crystal & case & functional & remark & ¹⁷O C_Q [MHz] \\
\hline
InGaZnO₄ (amorphous, quench rate = 270 K/ps) & O atom (bonded to 1 In, 1 Ga and 2 Zn; 3.78 Å from the defect) at an O vacancy (charge 0; the missing O was bonded to 1 In and 2 Ga; nearest metals Ga at 1.7 Å, In at 2.0 Å, Ga at 2.1 Å, Ga at 3.0 Å and Zn at 3.3 Å) & LAK on r2SCAN geometries & such values missed their lab check; a learned potential made the glass & 2.96 \\